{"formula": "Tl2Pt", "sg": "I4/mcm, #140", "xc": "r2SCAN+rVV10", "theoretical density [g/cm3]": 15.16, "decomposition energy (negative if stable) [meV atom⁻¹]": 13, "E_coh [eV atom⁻¹]": 3.72, "electronic density of states at the Fermi level N(EF) [per eV per atom]": 0.36}